DFT results

regular As-As bond with added NH near the interface of Al2O3 on As-terminated GaAs(001), depth 1.0 Å in the GaAs, upper As-terminated (001) face against Al2O3, interface 1; DFT-HSE06 (remark: one site in one model; a lower structure may be missing; the passivant doesn't stay bonded at the defect; includes a wider rearrangement of the stack; this method missed its lab check); Fermi level position above the GaAs VBM where the stable charge state changes between -1 and -2: 0.24 eV
interstitial H near the interface of HfO2 on Ga-terminated GaAs(001), 5.4 Å into the GaAs from interface 2, the lower cation-terminated (001) face of GaAs against HfO2, bonded to 1 As + 1 Ga at charge +1, bonded to 1 Ga at charge -1; HISS (remark: one site in one model; its depth differs with its charge; the same calculation in HSE06 missed its lab check); Fermi level position above the GaAs VBM where the stable charge state changes between +1 and -1: 1.06 eV
interstitial H in the near-interface region of a pseudomorphic In0.5Ga0.5P/GaAs(001) heterostructure, GaAs side of interface 1 at 7.1 Å, 1 As + 1 Ga bonded (q = +1) and 1 Ga bonded (q = -1); TASK (remark: one site in one model; a metastable level in HSE06; the same calculation in HSE06 missed its lab check); Fermi level position above the GaAs VBM where the stable charge state changes between +1 and 0: 1.21 eV; Fermi level position above the GaAs VBM where the stable charge state changes between 0 and -1: 0.34 eV
As vacancy near the pseudomorphic Al0.25Ga0.75As/GaAs(001) interface, depth 6.4 Å in GaAs from interface 1, 4 Ga nearest neighbours; DFT-HSE06 (remark: one site in one model; the defect moves or rebonds away from this site; not converged with the cell's size; this method missed its lab check); Fermi level position above the GaAs VBM where the stable charge state changes between -1 and -3: 0.95 eV; CTL (-1/-3) depth below the GaAs CBM: 0.30 eV; Fermi level position above the Al0.25Ga0.75As VBM where the stable charge state changes between -1 and -3: 1.09 eV; CTL (-1/-3) depth below the Al0.25Ga0.75As CBM: 0.48 eV